DFT results

RPBE//r²SCAN+rVV10 gives the reaction ZrCl4 → ZrCl3* + Cl* (dissociative adsorption) on bare (0001) face of low quartz (SiO2) terminated by siloxane groups (1.44 nm² cell) (remark: r2SCAN+rVV10 missed its lab check on barriers; another bond may react more easily; may be largely strain) a reverse barrier of -0.04 eV.
r²SCAN+rVV10 gives the etch step *Ta + *OH + HF(g) + NH3(g) → *Ta-F + H2O(g) + NH3(g) (HF turning OH into H2O, with NH3 as the proton's relay) on noncrystalline Ta2O5 surface with 4.7 OH per 100 Å² (at a site with one Ta that starts bonded to O at 1.88, O at 1.89, O at 1.90, O at 1.91 and O at 2.05 Å, 1.27 nm² cell) (remark: not checked against measurements; a higher saddle may lie on the way; one patch of a glass that a learned potential made; the saddle covers only a later part of the step; the saddle covers only part of the step; the surface is metastable, as it has a lower form) a reverse barrier (from the adsorbed products) of 0.05 eV.
r²SCAN+rVV10 gives the etch step (*Si)Si(OH)3 + H2O(g) → *SiH + Si(OH)4(g) (H2O breaking the last Si-Si back bond; once the site has reacted with 2 H2O) on dimerized Si0.5Ge0.5(100)-(2×1) with all dimer atoms singly capped by hydrogen (at the Si that starts bonded to O at 1.63, O at 1.64, O at 1.64 and Si at 2.35 Å, whose 2.35 Å bond breaks, 1.22 nm² cell) (remark: this method missed its lab check on barriers; may include the relief of strain in an etched pit; one random arrangement of the alloy) a reverse barrier (from the adsorbed products) of 2.38 eV.
rev-vdW-DF2//r²SCAN+rVV10 predicts that the etch step *RuO2F + *F → RuO2F2(g) (the Ru is an adatom, and takes F from the terrace) on Ru(10-10) with its terrace covered by 1.1 F per nm² (0.92 nm² cell) (remark: not checked against measurements; a higher saddle may lie on the way; its electronic state is in doubt; r2SCAN+rVV10's magnetism here may be an artefact) has a reverse barrier (from the adsorbed products) of 0.21 eV.